reaction CoCp2* → Co(cyclo[CCHCHCHCH])(Cp)* + H* on Co/Si-terminated CoSi(100) precovered with 10.2 H per nm², 1.56 nm² surface supercell; harmonic transition-state theory on optB88-vdW//rev-vdW-DF2 (remark: the same calculation in rev-vdW-DF2 missed its lab check on clean surfaces' barriers; includes a transfer of charge that depends on the cell, and is probably overstated; may be too fast, as any rise to the separated fragments isn't counted); log10(kf/s⁻¹) at 200 °C: 6.9; log10(kf/s⁻¹) at 300 °C: 7.8; log10(kf/s⁻¹) at 400 °C: 8.5